Simulation summary

1. bare NiSi (010) substrate (Pnma axes, b < a, c), surface Ni atom (bonded to 4 Si, and to S of the adsorbate; 0.1 Å above the adsorbate-free surface's top heavy atom) beside intact adsorbed COS, θ = 0.89 nm⁻²: PBEsol ΔSCF on r2SCAN+rVV10 geometries (remark: its lab check passed, but had no case like this; the thin slab distorts; the surface is metastable, as it has a lower form; its calibration, in a metal, may not carry over) core-level Ni 2p3/2 binding energy (from the Fermi level, calibrated to one measured line) 852.91 eV
2. bare NiAl(110), surface Ni atom (bonded to 6 Al and 4 Ni, and to Cl of the adsorbate; 0.2 Å below the adsorbate-free surface's top heavy atom; one of 2 alike) beside reacted SiHCl3 (split into Cl2HSi (on Ni) and Cl (on Al and Ni)), coverage 1.08 per nm²: PBEsol ΔSCF on r2SCAN+rVV10 geometries (remark: its lab check passed, but had no case like this; other products may be lower) core-level Ni 2p3/2 binding energy (from the Fermi level, calibrated to one measured line) 852.45 eV, core-level Ni 2p3/2 binding-energy shift (relative to the substrate's own line) -0.42 eV